Simulation summary

crystal & space group & theory & result \\
\hline
ScSbSe3 & P21/m & PBEsol & hole conductivity effective mass (directional harmonic mean) 0.431 m0; polycrystalline shear modulus in the Voigt-Reuss-Hill approximation 14.39 GPa; Young's modulus (Voigt–Reuss–Hill average) 36.79 GPa; ν (Hill average) 0.278; isotropic aggregate V_P 3.040 km s⁻¹ \\
RbGaIn2Cl6 & R3 & HSE06 & ΔE_f -1.23 eV/atom \\